First-principles data

With GGA-PBEsol, we obtain for the (010) surface of AuAg4Al in Cmmm (6.3 Å film) (remark: doubtful: the k-mesh, or the interpolation on it, may be too coarse) a work function of 4.53 eV.

With optB88-vdW, we obtain for the (110) face of CaSr3Zn2 in P4/mmm, no. 123 (thickness t = 8.2 Å) a work function of 1.44 eV.

Calculations on the (10-10) surface of ZrPtSi in P-62m (3.8 Å film) with N12 (remark: doubtful) yield a work function of 4.46 eV.

Calculations on the (10-10) face of In3PdRh2Y3 in P-62m, no. 189 (thickness t = 12.9 Å) with SCAN+rVV10 yield a work function of 3.48 eV.

Calculations on the (001) surface of Ti2TaNb8 in C2/m (12.3 Å film) with r2SCAN meta-GGA yield a work function of 3.68 eV.

Calculations on the (10-10) surface of Hf6PtSe2 in P-62m (19.2 Å film) with GGA-PBEsol yield a work function of 3.81 eV.

Calculations on a (110) film of Pt4Pd5Zn4 (about 14 Å thick (on the ordered crystal's own axes), with Ni for the outermost Pt) with HSE06 hybrid DFT (remark: doubtful) yield a work function of 4.47 eV.

Calculations on the (001) surface of In3Te in Pnma (16.1 Å film) with DFT-LDA yield a work function of 4.16 eV.

Calculations on the (110) face of Ir4Ni5 in I4/mmm, no. 139 (thickness t = 11.0 Å) with HSE06 hybrid DFT yield a work function of 5.20 eV.

With HSE06+D3(BJ), we obtain for an atomically thin sheet of Se2SnTe2Ti in P2/m, no. 10 (2 layers thick) (remark: doubtful) a work function of 5.48 eV.

Calculations on the (11-20) face of Fe5Pt in R-3m, no. 166 (thickness t = 5.8 Å) with GGA-PBEsol (remark: not the ground state) yield a work function of 4.50 eV.

Calculations on the (100) surface of AgCuAu2Sn2 in Immm (7.9 Å film) with r2SCAN meta-GGA yield a work function of 4.38 eV.

Calculations on the (11-20) surface of SrAg2Zn in R3m (6.8 Å film) with MS-B86bl (remark: doubtful: the cells may differ in a second way, such as a distortion that only some of them made, so their differences needn't come from the stated change) yield a work function of 2.76 eV.

With DFT-LDA, we obtain for the (100) face of NbRh in Pmma, no. 51 (thickness t = 13.6 Å) a work function of 4.54 eV.

With HSE06+D3(BJ), we obtain for an atomically thin sheet of MoS5SeTa2 in Cm, no. 8 (1 monolayer) (remark: doubtful) a work function of 6.05 eV.

With BEEF-vdW, we obtain for the (101) face of Mg4SbSn in P4/mmm, no. 123 (thickness t = 7.8 Å) a work function of 3.84 eV.

With HSE06 hybrid DFT, we obtain for the (110) surface of ZrAgZn2 in Fm-3m (11.3 Å film) a work function of 4.22 eV.

With r2SCAN meta-GGA, we obtain for the (100) surface of RbK2PtO4 in I-4m2 (9.5 Å film) a work function of 4.55 eV.

Calculations on the (110) surface of TaWSi4 in P4/mmm (11.4 Å film) with DFT-LDA yield a work function of 4.48 eV.

Calculations on the (100) face of Cu3Pd in I4/mmm, no. 139 (thickness t = 3.7 Å) with BLYP (remark: doubtful: the k-mesh, or the interpolation on it, may be too coarse) yield a work function of 4.49 eV.

With DFT-LDA, we obtain for the (100) face of NbSbSi in P4/nmm, no. 129 (thickness t = 9.1 Å) a work function of 4.61 eV.

Calculations on the (010) surface of Sc2AgGa2 in C2/m (8.5 Å film) with HSE06 hybrid DFT yield a work function of 3.97 eV.

Calculations on the (110) face of BaScZn2 in P4/mmm, no. 123 (thickness t = 10.0 Å) with optB88-vdW yield a work function of 1.71 eV.

Calculations on the (110) face of Mo4Ta5V in P4/mmm, no. 123 (thickness t = 4.5 Å) with HSE06 hybrid DFT yield a work function of 4.51 eV.